Sc5HfN4 (C2/m), Cl_i defect
functional: r2SCAN
binding energy (BE) of one additional Cl atom: 2.20 eV
relaxation volume of one Cl interstitial: 10.7 Å^3
change in total magnetic moment of the cell on adding one Cl atom: 0.00 Bohr magnetons

NiCu3 (Pm-3m), interstitial Cl
functional: BEEF-vdW
binding energy (BE) of one additional Cl atom: -3.24 eV
relaxation volume of one Cl interstitial: 27.8 Å^3
change in total magnetic moment of the cell on adding one Cl atom: 0.00 Bohr magnetons

Sr5La5CuNi4O20 (P1), interstitial Cl
functional: r2SCAN
remark: with one O atom pushed out of its site
binding energy (BE) of one additional Cl atom: -2.95 eV
relaxation volume of one Cl interstitial: 22.2 Å^3

ScWN3 (R3c), interstitial Cl
functional: r2SCAN
remark: may include the filling of a band, with the framework broken
binding energy (BE) of one additional Cl atom: -2.69 eV

Sc11Ge10 (I4/mmm), Cl_i defect
functional: r2SCAN
binding energy (BE) of one additional Cl atom: 0.35 eV
relaxation volume of one Cl interstitial: 19.3 Å^3
change in total magnetic moment of the cell on adding one Cl atom: 2.4 Bohr magnetons

n = 3 Ruddlesden–Popper Sr4Ti3O10, Cl_i defect
functional: r2SCAN
remark: with one O atom pushed out of its site, with the framework broken
binding energy (BE) of one additional Cl atom: -2.16 eV

Li5As4 (C2/m), interstitial Cl
functional: r2SCAN
remark: with the framework broken
binding energy (BE) of one additional Cl atom: 1.49 eV

IrB (P-6m2), Cl_i defect
functional: r2SCAN
remark: with the framework broken
binding energy (BE) of one additional Cl atom: -4.25 eV

Ta3AlC2 (P63/mmc), interstitial Cl
functional: r2SCAN
binding energy (BE) of one additional Cl atom: -2.36 eV
relaxation volume of one Cl interstitial: 14.8 Å^3
change in total magnetic moment of the cell on adding one Cl atom: 0.00 Bohr magnetons

HoNi2Al5 (Immm), Cl_i defect
functional: r2SCAN
remark: 4f moments left out
binding energy (BE) of one additional Cl atom: -0.55 eV
relaxation volume of one Cl interstitial: 22.0 Å^3
change in total magnetic moment of the cell on adding one Cl atom: 0.00 Bohr magnetons

hexagonal Pd2Si, Cl_i defect
functional: r2SCAN
remark: with the framework broken
binding energy (BE) of one additional Cl atom: -2.16 eV

Hf4CO (P2_1/c), Cl_i defect
functional: r2SCAN
remark: with one O atom pushed out of its site, with the framework broken
binding energy (BE) of one additional Cl atom: 0.04 eV

beta-Ga2Se3 (Cc), interstitial Cl
functional: r2SCAN
binding energy (BE) of one additional Cl atom: -1.43 eV
change in total magnetic moment of the cell on adding one Cl atom: 1 Bohr magnetons

Hg2ZnSe3 (Cc), Cl_i defect
functional: r2SCAN+rVV10
remark: with the framework broken
binding energy (BE) of one additional Cl atom: -0.53 eV

Hf11N12 (P-1), interstitial Cl
functional: r2SCAN
binding energy (BE) of one additional Cl atom: -3.22 eV
relaxation volume of one Cl interstitial: 11.9 Å^3
change in total magnetic moment of the cell on adding one Cl atom: 0.00 Bohr magnetons

BaLa8CoSi6O26 (P3), Cl_i defect
functional: r2SCAN+U
remark: with the framework broken
binding energy (BE) of one additional Cl atom: -0.74 eV

Ta2S (Pbcm), Cl_i defect
functional: r2SCAN
remark: with one S atom pushed out of its site, with the framework broken
binding energy (BE) of one additional Cl atom: -1.92 eV

Cd2ZnTe2Se (Cmc2_1), Cl_i defect
functional: r2SCAN+rVV10
remark: with the framework broken
binding energy (BE) of one additional Cl atom: -0.42 eV

YGe64 (P-43m), Cl_i defect
functional: r2SCAN
remark: with the framework broken
binding energy (BE) of one additional Cl atom: 0.01 eV

CaCu4P2 (P42/mnm), interstitial Cl
functional: r2SCAN
remark: with the framework broken
binding energy (BE) of one additional Cl atom: -2.15 eV

Ni5B2 (C2/c), Cl_i defect
functional: r2SCAN
remark: with the framework broken
binding energy (BE) of one additional Cl atom: -3.45 eV

WRh5 (Cmmm), Cl_i defect
functional: r2SCAN
binding energy (BE) of one additional Cl atom: -4.33 eV
relaxation volume of one Cl interstitial: 20.3 Å^3
change in total magnetic moment of the cell on adding one Cl atom: 0.00 Bohr magnetons

Co7Ge (Pmm2), interstitial Cl
functional: r2SCAN
remark: with the framework broken
binding energy (BE) of one additional Cl atom: -4.43 eV

NiCu15 (P-6m2), interstitial Cl
functional: r2SCAN
binding energy (BE) of one additional Cl atom: -3.49 eV
relaxation volume of one Cl interstitial: 26.1 Å^3
change in total magnetic moment of the cell on adding one Cl atom: 0.00 Bohr magnetons